Simulation summary

| crystal | symmetry | case | theory | calculated bandgap energy [eV] |
|---|---|---|---|---|
| GeH$_{2}$Br$_{2}$ | No. 15 | - | HSE06+D3 | 5.42 |
| ordered Mg$_{0.5}$Zn$_{0.5}$MoAs$_{2}$ | No. 164 | - | MN12-SX | 0.00 |
| VBr$_{2}$Cl | No. 40 | - | hybrid DFT (HSE06) | 1.71 |
| TiAg3 | Fm-3m | - | AM05+SOC | 0.00 |
| CoAg2AuIn2 | P-4m2 | - | hybrid DFT (HSE06) | 0.00 |
| cubic perovskite BaNbO$_{3}$ | No. 221 | - | MS-B86bl | 0.00 |
| ZnSiO$_{3}$ | No. 51 | - | DD-r2SCANH | 6.25 |
| Ni$_{2}$AgIn$_{2}$ | No. 156 | - | hybrid DFT (HSE06) | 0.00 |
| Zr$_{4}$ZnC$_{2}$Bi | No. 187 | +2% (10$\bar{1}$0) biaxial strain | DFT (r2SCAN) | 0.00 |
| CsAuHgSe$_{2}$ | No. 67 | at the lattice parameters of CsAuHgS$_{2}$ | DFT-PBEsol | 1.11 |
| Ba$_{2}$Sc$_{2}$O$_{5}$ | No. 55 | - | RS-DDH | 4.74 |
| Ru12AlSi3 | P4/mmm | - | hybrid DFT (HSE06) | 0.00 |